DFT results

| Compound | Symmetry | Case | Method | Remark | Result |
|---|---|---|---|---|---|
| tetragonal yttrium oxyfluoride | - | H at an interstitial site (H(i)) | DD-RSH-CAM | - | transition level above valence band (+1/-1) 4.88 eV; transition level below conduction band (+1/-1) 3.52 eV |
| AlSiP | P3m1 | Se atom occupying a P lattice site (Se(P)), site 1b at 1/3 2/3 0.09 | r2SCAN with HSE06 band edges | - | transition level above valence band (+1/0) 1.61 eV; transition level below conduction band (+1/0) 0.04 eV |
| AlAgP2S6 | Fdd2 | N atom occupying a S lattice site (N(S)), site 16b at 0.02 0.24 0.5 | DD-RSH-CAM | - | transition level above valence band (+1/-1) 0.91 eV; transition level below conduction band (+1/-1) 2.99 eV |
| beta-gallium(III) oxide | C2/m | complex of an In atom occupying a Ga lattice site and an O monovacancy (In(Ga)–V(O)) | PBE0 | - | transition level above valence band (+2/0) 2.98 eV |
| ordered Cd0.5Zn0.5Te | Cm | Te antisite on the Zn site (Te(Zn)), site 2a at 0.75 0 0.42 | DD-RSH-CAM | - | transition level above valence band (-1/-2) 1.42 eV; transition level below conduction band (-1/-2) 0.86 eV |
| orthorhombic silicon disulfide | - | S monovacancy (V(S)) | r2SCAN+rVV10 with HSE06 band edges | further charges may be stable | transition level above valence band (0/-1) 3.48 eV; transition level below conduction band (0/-1) 0.37 eV |
| IGZO | P2/m | complex of a Sn atom occupying a Ga lattice site and a Zn monovacancy (Sn(Ga)–V(Zn)), an ordered alloy | r2SCAN | the host may rearrange around Sn_Ga–v_Zn(+2); a lower state of Sn_Ga–v_Zn(+2) may be missing | transition level above valence band (+2/-1) -0.03 eV |
| NaW2O9As | P212121 | As monovacancy (V(As)) | DD-RSH-CAM | - | transition level above valence band (-2/-5) 3.34 eV; transition level below conduction band (-2/-5) 1.35 eV |